{"formula": "Zn2NCl", "sg": "P3m1", "xc": "vdW-DF-cx", "C11 [GPa]": 150.7, "C12 [GPa]": 73.86, "C13 [GPa]": 11.54, "C33 [GPa]": 60.73, "C44 [GPa]": -5.85}